With DFT (r2SCAN), we obtain for ordered Cd0.25Mg0.25Zn0.5O in Amm2, #38 (remark: doubtful: it includes the strain energy of another functional's geometry) a ΔH_mix relative to CdZn3O4 (Amm2) and CdMg3O4 (Amm2) of -3.019 meV atom⁻¹.